{"compound": "interstitial H in amorphous In-Ga oxide (In:Ga = 2:1)", "system": "mean over samples", "method": "DD-PBE0", "remark": "a learned potential made the glass; not checked against measurements; some of its traps are shallow in r2SCAN, and may ionise in a larger cell", "CTL (+1/-1) depth from the CBM, most stable site at each charge [eV]": -0.49}
{"compound": "interstitial O in amorphous In-Zn-O with an In/Zn atomic ratio of 1/2", "system": "at a site where it rests at charge 0 as a peroxide ion, with O bonded to Zn at 2.04 Å, Zn at 2.05 Å, Zn at 2.11 Å, and O bonded to Zn at 2.01 Å, Zn at 2.02 Å", "method": "DD-PBE0", "remark": "a learned potential made the glass; not checked against measurements, and a related check on crystals missed; a single hole may be bound too weakly; one site in one model", "E_CBM - E(0/-) [eV]": 0.13, "E_CBM - E(-/2-) [eV]": 0.92, "E(0/-) - E_VBM [eV]": 2.54, "E(-/2-) - E_VBM [eV]": 1.75}